DFT results

According to RPBE//rev-vdW-DF2, the H-transfer step from adsorbed CCHCHCHCHCC to the Ru(101̄5) surface, CCHCHCHCHCC* → CCHCHCCHCC* + H* (remark: not checked against measurements) has a ΔrE for separately adsorbed species of -0.05 eV.

According to rev-vdW-DF2, N₂H₄* → NH₂NH* + H* on ethylbenzene-precovered Mo(110) (1.7 molecules/nm²) (1.75 nm² cell, PhEt: ethylbenzene) (remark: not checked against measurements; the search may have missed a lower arrangement of the layer) has a ΔrE for separately adsorbed species of -1.45 eV.